{"formula": "orthorhombic ordered PbTe0.5S0.5", "sg": "Pmmm", "xc": "LDA", "formation energy [eV per atom]": -0.45}